At the r²SCAN level, Pd3InSi4 (P-1, #2) shows an energy of formation of -0.35 eV per atom.
According to r2SCAN+rVV10, Ta(CN2)N (C2/m, #12) has an energy of formation of -0.41 eV per atom.
According to r²SCAN, the (001) LiTa3N4 surface (Pmma, #51) has a work function of 3.80 eV.
According to r2SCAN+DMFT at 600 K with a fixed double counting, Fe7Co10SnGe2 (I4/mmm, #139) (double counting: fixed, bands: r2scan, kelvin: 600) has a magnetic ions' share of the states at the poorer edge of the gap by DMFT, taken as 0 if there is no gap or a wide band sets it of 0.00 % and a mean lasting moment of the Fe atoms by DMFT of 2.52 μB.
At the r2SCAN+rVV10 level, GaCrGeS5 (P1, #1) shows a density of 3.54 g/cm³, an energy above competing phases of 18 meV/atom and a cohesive energy of 4.00 eV/atom.
According to r²SCAN, the (001) surface of V9InSn2 (P42/mmc) has a work function of 3.96 eV.
At the r²SCAN level, GaB (P-1, #2) shows a density of 5.27 g/cm³, an energy above competing phases of 119 meV/atom, a cohesive energy of 4.40 eV/atom and a states at Fermi level of 0.19 per eV per atom.
According to r²SCAN, C14 Laves phase NbFe2 (P63/mmc, #194) has a density of 8.25 g/cm³, an energy above competing phases of 3 meV/atom, a cohesive energy of 5.28 eV/atom and a states at Fermi level of 0.88 per eV per atom.
At the r²SCAN level, Sr2Ge3O8 (C2/m, #12) shows a volume of 12.6 Å³ per atom.
According to r²SCAN, Hf5B2 (C2/c, #15) has a volume of 17.3 Å³ per atom.
At the r²SCAN level, Mn2GaBi (P4/nmm, #129) shows a magnetisation μ0M in r2SCAN of 0.00 T.
According to r2SCAN+U, MnSi2B2O8 (P-1, #2) has a shear modulus of 77 GPa and a Young's modulus of 196 GPa.
At the r2SCAN+rVV10 level, Mn2GeTaSe6 (P-1) (remark: the magnetic order is undecided) shows a largest atomic moment of 4.34 μB, a magnetisation of 0.01 T, a size of the spin polarisation at Fermi level of 57 % and a lead of parallel spins over the best other order of -60 meV per magnetic atom.
At the r²SCAN level, YW4B (I-4m2) shows a net moment of 0.00 μB per atom.
According to r²SCAN, BaVC (P4/nmm, #129) has a volume of 27.2 Å³ per atom.
According to r²SCAN, VWN3 (P21/c, #14) has a largest atomic moment of 0.43 μB, a magnetisation of 0.00 T, a size of the spin polarisation at Fermi level of 0.00 % and a lead of parallel spins over the best other order of -7.9 meV per magnetic atom.
According to r²SCAN, the (101) Ti2Mn2FeAl surface (Cmcm, #63) has a work function of 4.21 eV.
According to a test of r2SCAN+U's magnetic order (no splitting calculated), V3O4 (Fmmm, #69) (remark: not an altermagnet) has a mean altermagnetic splitting in HSE06 of 0.000 eV.
According to r²SCAN, La3Si3Sb (Cmcm, #63) (remark: the magnetic order is undecided) has a net moment of 0.05 μB per atom.
According to r²SCAN, Cu2SiS3 (Cmc21) has a shear modulus of 40 GPa and a Young's modulus of 104 GPa.
According to r2SCAN+rVV10, CuGaGeP3 (Pnnm) has a volume of 19.0 Å³ per atom.
According to r2SCANh, LaSc(BH4)6 (P-31c, #163) has a computed band gap of 5.15 eV.
According to HSE, Y6TiF22 (P-1, #2) has a computed band gap of 6.09 eV.
According to r2SCAN+U, spinel MnCr2O4 has an energy of formation of -2.34 eV per atom.